compound; symmetry; method; result
Na3Ba2EuBiSb2; Amm2; r2SCAN+rVV10 shifted to the HSE06 gap; "refractive index na at 589 nm 3.21; b-axis refractive index at 589 nm 3.17; refractive index nc at 589 nm 3.14"
monoclinic C8H6MoO3; P21/c; r2SCAN+rVV10 shifted to the HSE06 gap; "refractive index nc at 589 nm 1.90; b-axis refractive index at 589 nm 2.01; refractive index at 589 nm normal to the bc plane 2.01"
monoclinic K2Sc2NpS6; C2/m; r2SCAN+rVV10 shifted to the HSE06 gap; "index of refraction at 589 nm for light polarized perpendicular to the ab-plane 2.11; index of refraction at 589 nm along a principal axis tilted 6° from a 2.35; n(589 nm) at 6° from the b axis 2.36"
orthorhombic Ca2MgP2; Cmc21; r2SCAN shifted to the HSE06 gap; "refractive index na at 589 nm 2.98; b-axis refractive index at 589 nm 2.97; refractive index nc at 589 nm 2.96"
Bi6AtO12; R-3; r2SCAN+rVV10 shifted to the HSE06 gap; "real part of the refractive index at 589 nm with the electric field perpendicular to c 2.36; refractive index nc at 589 nm 2.41"
orthorhombic NaMg2VF8; Cmmm; r2SCAN+U shifted to the HSE06 gap; "refractive index na at 589 nm 1.44; b-axis refractive index at 589 nm 1.40; refractive index nc at 589 nm 1.45"
La4Cu4O4Se3S; P4mm; r2SCAN shifted to the HSE06 gap; "real part of the refractive index at 589 nm with the electric field perpendicular to c 2.74; refractive index nc at 589 nm 2.59"
triclinic C9H7FO; P-1; r2SCAN+rVV10 shifted to the HSE06 gap; "n (λ = 589 nm, E at 49° to c) 1.50; index of refraction at 589 nm along a principal axis tilted 18° from a 1.90; n(589 nm) at 38° from the b axis 1.93"
monoclinic CaLaAgSe3; P21/m; r2SCAN+rVV10 shifted to the HSE06 gap; "n (λ = 589 nm, E at 37° to c) 2.83; index of refraction at 589 nm along a principal axis tilted 26° from a 2.87; b-axis refractive index at 589 nm 2.89"
monoclinic AuAsSe; P21/c; r2SCAN+rVV10 shifted to the HSE06 gap; "n (λ = 589 nm, E at 41° to c) 3.05; index of refraction at 589 nm along a principal axis tilted 21° from a 4.99; b-axis refractive index at 589 nm 6.03"
orthorhombic Tl3US4; Cmmm; r2SCAN+rVV10 shifted to the HSE06 gap; "refractive index na at 589 nm 3.05; b-axis refractive index at 589 nm 3.26; refractive index nc at 589 nm 3.12"
monoclinic Na2Pb3Cl8; C2/m; r2SCAN+rVV10 shifted to the HSE06 gap; "refractive index na at 589 nm 1.95; b-axis refractive index at 589 nm 1.96; index of refraction at 589 nm for light polarized perpendicular to the ab-plane 1.96"
triclinic Tm2Te4SO14; P-1; r2SCAN shifted to the HSE06 gap; "n(589 nm) at 18° from the b axis 1.95; n (λ = 589 nm, E at 41° to c) 2.02; index of refraction at 589 nm along a principal axis tilted 19° from a 2.06"
orthorhombic BaCuPuS3; Cmcm; r2SCAN shifted to the HSE06 gap; "refractive index na at 589 nm 2.15; b-axis refractive index at 589 nm 2.52; refractive index nc at 589 nm 2.82"
orthorhombic AgCrSnSe4; Imma; r2SCAN shifted to the HSE06 gap; "refractive index na at 589 nm 3.80; b-axis refractive index at 589 nm 3.70; refractive index nc at 589 nm 3.83"
tetragonal RbLa2Ti2TaO10; P4mm; r2SCAN shifted to the HSE06 gap; "real part of the refractive index at 589 nm with the electric field perpendicular to c 2.07; refractive index nc at 589 nm 2.13"
hexagonal BaCdOS; P63mc; r2SCAN shifted to the HSE06 gap; "real part of the refractive index at 589 nm with the electric field perpendicular to c 2.25; refractive index nc at 589 nm 2.09"
trigonal PaPuMoO6; P-31c; r2SCAN shifted to the HSE06 gap; "real part of the refractive index at 589 nm with the electric field perpendicular to c 1.09; refractive index nc at 589 nm 0.50"
triclinic C14H13NO3S; P-1; r2SCAN+rVV10 shifted to the HSE06 gap; "index of refraction at 589 nm along a principal axis tilted 46° from a 1.72; n (λ = 589 nm, E at 31° to c) 1.83; n(589 nm) at 31° from the b axis 1.97"
CaV2O6; Pmn21; r2SCAN shifted to the HSE06 gap; "refractive index na at 589 nm 2.08; b-axis refractive index at 589 nm 2.24; refractive index nc at 589 nm 2.02"
trigonal RbTlRhF6; P312; r2SCAN shifted to the HSE06 gap; "real part of the refractive index at 589 nm with the electric field perpendicular to c 0.52; refractive index nc at 589 nm 1.64"
orthorhombic Fr2LiH3; Cmcm; r2SCAN+rVV10 shifted to the HSE06 gap; "refractive index na at 589 nm 1.87; b-axis refractive index at 589 nm 1.86; refractive index nc at 589 nm 1.87"
trigonal LiHgRhF6; P-31c; r2SCAN shifted to the HSE06 gap; "real part of the refractive index at 589 nm with the electric field perpendicular to c 1.77; refractive index nc at 589 nm 1.79"
LiTlSnS2; C2/m; r2SCAN+rVV10 shifted to the HSE06 gap; "refractive index at 589 nm normal to the bc plane 3.32; b-axis refractive index at 589 nm 3.47; refractive index nc at 589 nm 3.87"
C13H11BrO2S; P-1; r2SCAN+rVV10 shifted to the HSE06 gap; "n(589 nm) at 19° from the b axis 1.81; n (λ = 589 nm, E at 36° to c) 1.88; index of refraction at 589 nm along a principal axis tilted 19° from a 1.96"
monoclinic AgMnBr3; C2/m; r2SCAN+U+rVV10 shifted to the HSE06 gap; "refractive index at 589 nm approximately along c* 2.03; b-axis refractive index at 589 nm 2.09; index of refraction at 589 nm along a principal axis tilted 4° from a 2.10"
LiCdPaS4; Imma; r2SCAN shifted to the HSE06 gap; "refractive index na at 589 nm 2.43; b-axis refractive index at 589 nm 2.66; refractive index nc at 589 nm 2.63"
KSr2AcTe4; P2/m; r2SCAN+rVV10 shifted to the HSE06 gap; "n (λ = 589 nm, E at 40° to c) 2.55; b-axis refractive index at 589 nm 2.58; index of refraction at 589 nm along a principal axis tilted 21° from a 2.65"
monoclinic C6H8N2O4S; P21/m; r2SCAN+rVV10 shifted to the HSE06 gap; "b-axis refractive index at 589 nm 1.49; index of refraction at 589 nm along a principal axis tilted 9° from a 1.81; refractive index at 589 nm approximately along c* 1.86"
monoclinic Rb2CdThSe4; P2/m; r2SCAN+rVV10 shifted to the HSE06 gap; "refractive index at 589 nm approximately along c* 2.40; index of refraction at 589 nm along a principal axis tilted 5° from a 2.60; b-axis refractive index at 589 nm 2.62"
RaWN3; C2/m; r2SCAN shifted to the HSE06 gap; "n (λ = 589 nm, E at 27° to c) 2.71; b-axis refractive index at 589 nm 3.04; index of refraction at 589 nm along a principal axis tilted 12° from a 4.07"
monoclinic Ba2Ru3O10; C2/m; r2SCAN shifted to the HSE06 gap; "refractive index at 589 nm nearly normal to the bc plane 2.89; b-axis refractive index at 589 nm 3.26; n (λ = 589 nm, E at 6° to c) 4.11"